First-principles data

interstitial Pb impurity in carbon-doped silicon oxide (SiCOH) with 2 CH3 per 3 Si, in the 0 charge state, mean over the most stable site of each cell by DFT (r2SCAN) (remark: this method missed its lab check; the glass is a bond-switching model) → NN distance around Pb 1.86 angstrom
second intermediate in the aqueous cleavage of the Si-Si bond of SiH2F-SiH3 (a cluster model of silicon) by HF2⁻, 3 further explicit waters, etchant at 1 mol/L, associative path; at this point: with the bond broken and a new group on the center by ωB97M-V/SMD//B3LYP-D4 → Wiberg bond order (WBO) of the silicon–silicon bond to the leaving group 0.04, partial charge on the central Si from IAO population analysis 1.49 e, IAO charge on the leaving Si -0.29 e
H2PO4⁻-mediated Si–N bond breaking in the Si(NHSiH3)2(OH)-NHSiH3 cluster model of silicon nitride in water, extra explicit waters: 3, etchant: 1 M, mechanism: associative by PBE0-D3(BJ)/SMD//B3LYP-D4 (remark: this method missed its lab check; the change with temperature is unreliable; ωB97M-V's Si-N barriers are far below those from measured etch rates) → log10 of the reaction rate per bond in 1/s from the Eyring equation at 80 °C with 1 M etchant 3.5, log10 of the reaction rate per bond in 1/s from the Eyring equation at 160 °C with 1 M etchant 3.3
SiO2 on Si3N4, Si atom (bonded to 1 N at 1.61 Å and 3 O at 1.62 to 1.83 Å; 1.7 Å from the defect's centre; 1.5 Å into the amorphous SiO2 from the interface) at an O vacancy (charge 0; 1.4 Å into the amorphous SiO2 from the interface) in a stack by r2SCAN ΔSCF on HSE06 geometries (remark: atoms' shifts narrowly missed their lab check; one small model of the interface; atoms move off their sites; the frozen core made Si's shifts 12% too large in test molecules) → Si 2p core-level shift (CLS) referenced to the same atom in the defect-free cell -0.46 eV
the transition state of the gas-phase oxidative addition IrCl(CO)3 + H2O → IrH(OH)Cl(CO)3, singlet path by ωB97X-D3(BJ) → interatomic distance R(O-H) of the cleaving bond 1.38 angstrom, Mayer bond order of the scissile oxygen–hydrogen bond 0.33, bond-forming Ir···O distance 2.14 angstrom, MBO(Ir···O) for the bond being formed 0.52, bond-forming Ir···H distance 1.66 angstrom, MBO(Ir···H) for the bond being formed 0.59
an N dangling bond (backed by two Si and one Ga) near the interface of Si3N4 on the polar faces of GaN, 1.3 Å into the amorphous Si3N4 from interface 1, the Ga face, (0001), of GaN against Si3N4, total charge +1, reaction: N-H + H on an anion → bare N + H2 by HISS (remark: one path at one site in one model; the bonds that change differ from those named; the end is hardly a minimum; more than one step, with one saddle converged; a lower spin state wasn't relaxed; no saddle lies above both ends; not checked against measurements) → reverse activation energy 0.00 eV
amorphous Al2O3 with 7.2 OH per nm², reaction O-H* + MoO2Cl2 → O-MoO2Cl* + HCl at a full inhibitor layer of butylamine (bound by BuNH2 + OH* → C4H10N* + H2O; 3.6 per nm²), less one molecule per cell,, 1.11 nm² cell, gas at 10 Pa by transition-state theory on optB88-vdW//r2SCAN+rVV10 (remark: not checked against measurements; an unconfirmed saddle; one patch of a glass that a learned potential made; the separated products may be too high; the slab has a lower form; with estimated vibrations) → log10 of the net rate per site in s⁻¹ at 250 °C, for this reaction in the absence of competing ones 4.1, log10 of the net rate per site in s⁻¹ at 400 °C, for this reaction in the absence of competing ones 3.4, log10 of the net rate per site in s⁻¹ at 550 °C, for this reaction in the absence of competing ones 2.7
amorphous MoO3 with 4.1 OH/nm² (model of the native oxide on Mo), MoO2Cl2 adsorbed on a full inhibitor layer of butanethiol (bound by BuSH + OH* → C4H9S* + H2O; 4.1 per nm²), less one molecule per cell,, slab cell with a surface area of 1.46 nm² by transition-state theory on r2SCAN+rVV10 (remark: not checked against measurements; one patch of a glass that a learned potential made; with estimated vibrations) → Ea(molecular desorption, 400 °C) in the Arrhenius rate law 0.92 eV, log10 of the pre-exponential factor for molecular desorption in s⁻¹ at 400 °C 17.1, log10 k_des (k_des in s⁻¹) for desorption of the intact molecule at 250 °C 8.2, log10 k_des (k_des in s⁻¹) for desorption of the intact molecule at 400 °C 10.2, log10 k_des (k_des in s⁻¹) for desorption of the intact molecule at 550 °C 11.4